DFT results

r2SCAN+rVV10 run on Cu(100) clean surface, reaction MoO2Cl2 → MoO2Cl* + Cl* (dissociative adsorption), cell cross-section 1.01 nm² parallel to the surface finished: qB(reacting Cu, TS) = 0.17 e, qB(reacting Mo, TS) = 1.93 e, qB(reacting Cl, TS) = -0.57 e